Simulation summary

1. HfAl2Mn3 in P4/mmm: LDA (VWN) electronic density of states near the Fermi level (within about 0.2 eV) 1.314 states/eV per atom, spin polarization near the Fermi level -37.16 %
2. CaLa2Zn in No. 123, (100) biaxial strain, ε = +0.8%: PBEsol+D3(BJ) electronic density of states near the Fermi level (within about 0.2 eV) 0.924 states/eV per atom, ⟨vF⟩ 2.559 10⁵ m/s, E_strain 0.415 meV/atom, mean biaxial stress (tension positive) 0.333 GPa
3. Ge2LaNbO6 in No. 146: DD-RSH-CAM computed Eg^dir 4.080 eV
4. LaZn2GaAl in No. 44: PET-OMat-S (machine-learned potential) bulk modulus B0 72 GPa
5. TiTaSb in I4/mmm: r2SCAN+SOC heat of formation -0.39 eV/atom
6. HfSn2Te6 in No. 164, (0001) biaxial strain, ε = +1%: r2SCAN+D3(BJ) unit cell dimension a 4.104 Å, unit-cell parameter c 20.05 Å, mass density 6.709 g/cm^3, mean distance to the closest neighbouring atom 2.934 Å, shortest Te–neighbor distance in the first coordination shell 2.909 Å, longest center-to-vertex distance in the Te coordination polyhedron 2.948 Å
7. VInO2 in No. 166: HSE06 (remark: doubtful: the cells may be in different spin or electronic states, so their differences needn't come from the stated change) electronic density of states near the Fermi level (within about 0.2 eV) 0.034 states/eV per atom
8. WO3 in No. 14, shear strain of +2.4% between the [001] and [010] directions: HSE06 computed Eg^dir 3.049 eV [experiment: unstrained WO3 (monoclinic, P21/c): band gap = 2.8 eV]
9. Zn3InAlS6 in R3: HSE06+BSE n_BSE(589 nm) 2.541
10. tetragonal YC2 in I4/mmm, +1% biaxial strain in the (001) plane: r²SCAN electronic density of states near the Fermi level (within about 0.2 eV) 0.248 states/eV per atom, ⟨vF⟩ 9.508 10⁵ m/s, E_strain 2.232 meV/atom, mean biaxial stress (tension positive) 2.508 GPa
11. Na2YBiSe4 in P2/m, on the lattice of Na2AcBiSe4: r²SCAN (remark: without LO-TO splitting) ω_max(Γ) 184 cm-1
12. Au2AsPO8 in C2, +2.4% uniaxial strain along [010]: r²SCAN (remark: without LO-TO splitting) ω_max(Γ) 1034 cm-1
13. Cu3NbSe3Te in No. 160: GGA-PBEsol isotropically averaged refractive index n(λ → ∞) 2.938
14. PtZn2In in No. 119, at the lattice parameters of PtAu2In: HSEsol+SOC electronic density of states near the Fermi level (within about 0.2 eV) 0.176 states/eV per atom, ⟨vF⟩ 12.01 10⁵ m/s
15. Co3Al2 in R-3m: optB88-vdW (remark: doubtful: it includes the strain energy of another functional's geometry) heat of formation -0.29 eV/atom
16. LiMgGaO3 in No. 44: r²SCAN (remark: doubtful) harmonic average of the effective mass of holes over crystal directions 1.538 m_e
17. LaZnSi in P63/mmc: PBEsol+U electronic density of states near the Fermi level (within about 0.2 eV) 0.761 states/eV per atom
18. CuAgSO4 in No. 82: PBEsol+U+D3 harmonic average of the effective mass of holes over crystal directions 1.545 m_e
19. CuAlTe2 in No. 6, P = 2 GPa: rev-vdW-DF2+U (remark: doubtful; without LO-TO splitting) ω_max(Γ) 350 cm-1
20. Ag2Ga2SeSTe2 in C2, -0.5% biaxial strain in the (001) plane: LDA E_strain 0.289 meV/atom, mean biaxial stress (tension positive) -0.383 GPa
21. ordered CuSn0.5Ge0.5P2 in No. 82: PET-OMAD-S (machine-learned potential) lowest optical phonon frequency at Γ (imaginary shown as negative) 84.94 cm-1
22. In3Al2N3P2 in No. 8: PET-OMAD-S (machine-learned potential) heat of formation -0.35 eV/atom
23. Mo4InC2As in P-6m2: HSE12s volume per atom 13.7 Å³/atom
24. β-TeO3, uniaxially strained by +1.6% along [0001]: r2SCAN+D3(BJ) E_strain 2.012 meV/atom, uniaxial stress (tension positive) 3.669 GPa
25. Rb2MnI4 in No. 139, (001) biaxial strain, ε = -2.25%: optB86b-vdW+U maximum atom-resolved spin moment 4.573 μB
26. Ga5N3Sb2 in R3m: HSE06 computed band gap 0.00 eV
27. Pd3In in No. 221, uniaxially strained by +0.8% along [110]: HSE06 computed band gap 0.00 eV
28. Ca2GaAl in Cmcm: GGA-PBEsol volume per atom 24.0 Å³/atom
29. Ba3In2O5Se in No. 123: revTPSS computed Eg^dir 0.492 eV
30. CdHgC4N4S4 in I-4: rVV10 (remark: doubtful: it includes the strain energy of another functional's geometry) heat of formation 0.08 eV/atom
31. W2IrCuAl2 in F222: GGA-PBEsol longitudinal acoustic velocity (polycrystalline average) 5.006 km s⁻¹, transverse acoustic velocity vT in polycrystalline form 2.346 km s⁻¹, θD from elastic constants 320.4 K
32. Ag2HgGeSe2Te2 in Fmm2: GGA-PBEsol volume per atom 28.5 Å³/atom